First-principles data

monoclinic ordered Sn0.3Ge0.6Si0.1 [Cm, no. 8], Sn-site Sb (site 1 of 3), 1-in-9 replacement
functional: HSE03
density of states within about 0.4 eV of the Fermi level: 0.183 states/eV per atom

tetragonal La2Ru2GeSi [P4mm, no. 99], neutral Ru vacancy defect, periodic cell with 24 atoms
functional: PBEsol
density of states within about 0.4 eV of the Fermi level: 0.737 states/eV per atom

Pd5Si [Cmcm]
functional: HSEsol
density of states within about 0.4 eV of the Fermi level: 0.453 states/eV per atom

trigonal Ba3Sr3AgZn2 [P31m, no. 157], Zn-site Hg, 1-in-6 replacement
functional: AM05
density of states within about 0.4 eV of the Fermi level: 1.083 states/eV per atom